At the AM05 level, IrPt2Ni5Si4 (space group P3m1) shows a density of electronic states g(E) within roughly 0.4 eV on either side of the Fermi level of 0.467 states/eV per atom.
At the MACE-MPA-0+D3(BJ) (machine-learned potential) level, the neutral point defect Vac_Ba in cubic TaAlBa2O6 (space group Fm-3m) (40-atom cell, from the pure elements) shows an energy of formation of 8.0 eV.